Simulation summary

| formula | symmetry | system | functional | remark | result |
|---|---|---|---|---|---|
| HfTi4N5 | Immm | (001) surface, 22.9 Å film | PBE | - | electronic DOS in a window of about ±0.2 eV centered on the Fermi energy 0.447 states/eV per atom |
| WRuO4 (010) | Cmmm, No. 65 | 3.4 Å film | vdW-DF-C09 | - | electronic DOS in a window of about ±0.2 eV centered on the Fermi energy 1.069 states/eV per atom |
| Ge (germanium) | P6_3/mmc, No. 194 | (0001) face, 12.0 Å film | SCAN | doubtful | electronic DOS in a window of about ±0.2 eV centered on the Fermi energy 0.448 states/eV per atom |
| TaWGe2Si2 | - | thin film exposing the (100) face, about 8 Å thick (on the ordered crystal's own axes), with Sn for the outermost Ge | PBEsol | - | electronic DOS in a window of about ±0.2 eV centered on the Fermi energy 0.583 states/eV per atom |
| RuIrO4 | Cmmm | (010) surface, 12.6 Å film | r2SCAN | - | electronic DOS in a window of about ±0.2 eV centered on the Fermi energy 0.537 states/eV per atom |
| WPtNi (100) | Imm2, No. 44 | 5.4 Å film | LDA | - | electronic DOS in a window of about ±0.2 eV centered on the Fermi energy 0.693 states/eV per atom |
| RuCoSi2 (001) | P2_1, No. 4 | 13.7 Å film | r2SCAN | - | electronic DOS in a window of about ±0.2 eV centered on the Fermi energy 0.324 states/eV per atom; spin polarization P close to the Fermi level 18.82 %; largest local magnetic moment (spin contribution) 0.939 μB |
| MnNiAl2 | P4/mmm, No. 123 | - | PBEsol | - | electronic DOS in a window of about ±0.2 eV centered on the Fermi energy 0.471 states/eV per atom; mean Fermi velocity ⟨v_F⟩ 4.240 10⁵ m/s; spin polarization P close to the Fermi level -22.16 %; largest local magnetic moment (spin contribution) 2.178 μB |
| NbC | F-43m | - | SCAN | - | electronic DOS in a window of about ±0.2 eV centered on the Fermi energy 0.419 states/eV per atom; mean Fermi velocity ⟨v_F⟩ 6.076 10⁵ m/s |
| Ru2Rh (001) | C2/c, No. 15 | 10.6 Å film | r2SCAN | - | electronic DOS in a window of about ±0.2 eV centered on the Fermi energy 1.153 states/eV per atom |
| Janus PtSSe | P3m1, No. 156 | two-dimensional structure, 4 layers | PBE+D3(BJ) | doubtful | electronic DOS in a window of about ±0.2 eV centered on the Fermi energy 0.165 states/eV per atom |
| Fe3Ni2 (0001) | R-3m, No. 166 | 8.1 Å film | WC | - | electronic DOS in a window of about ±0.2 eV centered on the Fermi energy 1.269 states/eV per atom; spin polarization P close to the Fermi level -72.99 %; largest local magnetic moment (spin contribution) 3.260 μB |